free-standing (110) slab of tetragonal (P42/nmc) Hf<sub>0.5</sub>Zr<sub>0.5</sub>O<sub>2</sub> with 6 cation layers, indexed using lattice parameters 3.6, 3.6 and 5.2 Å, alternating planes of hafnium and zirconium, uptake of 1 H<sub>2</sub>O per 26 Å² cell on each face; PBEsol on r²SCAN+rVV10 geometries (remark: the same calculation in r2SCAN+rVV10 missed its lab check; the bare film is only metastable; it may have no barrier to the lower form; only metastable); energy change from the bare film (per H2O taken up, negative if favorable) -1.896 eV